bunsenite (nickel monoxide) was studied in r2SCAN+U+rVV10, where its magnetic moment equals 0.00 μB per atom.
Mn3FeNi6 (Cm) was studied in r²SCAN (remark: the magnetic order is undecided), where its magnetic moment equals 0.00 μB per atom.